DFT results

Q: What does r2SCAN give for PtCu2Au6 (#12)?
A: The density of states at the Fermi energy including spin-orbit interaction is 0.33 per eV per atom.

Task: estimate the r2SCAN result for Gd3InN (#221).
Answer: C_abs/V of a small sphere in water (400–700 nm) 16 μm²/μm³ and C_abs/V of a small sphere in water (700–1350 nm) 4.3 μm²/μm³

Q: What does r2SCAN give for Zr2NiGe (P21/m)?
A: The N_4d(EF) of Zr in states/(eV·Zr atom) is 1.02, the N_3d(EF) of Ni in states/(eV·Ni atom) is 0.53, the N_4s(EF) of Ge in states/(eV·Ge atom) is 0.017 and the N_4p(EF) of Ge in states/(eV·Ge atom) is 0.24.

Task: estimate the r2SCAN result for CaCr2Se4 (#10).
Answer: C46 11.4 GPa

Task: estimate the r2SCAN result for Sc4AgInAl2 (R-3m).
Answer: average volume of scandium atoms by Bader partitioning 12.7 Å³, average volume of silver atoms by Bader partitioning 27.1 Å³, average volume of indium atoms by Bader partitioning 30.4 Å³ and average volume of aluminum atoms by Bader partitioning 27.4 Å³

Task: estimate the r2SCAN result for Rh4CuAl5 (#123).
Answer: ρλ product along the least favorable axis 20.8 ×10⁻¹⁶ Ω m²

Q: What does r2SCAN give for Ba2CuAu6Ge (#166)?
A: The 5p-projected electron count per Ba site in the occupied bands is 6.0, the centre of gravity of the occupied Ba 5p states with respect to the Fermi energy is -14.27 eV, the 3d-projected electron count per Cu site in the occupied bands is 9.8, the centre of gravity of the occupied Cu 3d states with respect to the Fermi energy is -2.85 eV, the 5d-projected electron count per Au site in the occupied bands is 9.8 and the centre of gravity of the occupied Au 5d states with respect to the Fermi energy is -4.69 eV.

Q: What does r2SCAN give for Sr2PtAu3 (#25)?
A: The Im ε_inter at ħω = 3 eV is 11 and the Im ε_inter at ħω = 5 eV is 4.6.

Task: estimate the r2SCAN result for La8RuAg2N (P-1).
Answer: ΔHf -0.39 eV per atom

Task: estimate the r²SCAN+rVV10 result for PmHICl (#160) (remark: 4f levels left out).
Answer: E_above_hull 9 meV per atom, volumetric mass density 5.23 g/cm³ and formation energy E_f calculated with spin–orbit coupling (SOC) -1.757 eV per atom

Task: estimate the r2SCAN result for CuIn (Cmcm).
Answer: average volume of copper atoms by Bader partitioning 15.1 Å³ and average volume of indium atoms by Bader partitioning 19.8 Å³

Task: estimate the r2SCAN result for NiB4 (#8).
Answer: Re(ε) at 633 nm 6.0 and ε2 at 633 nm 10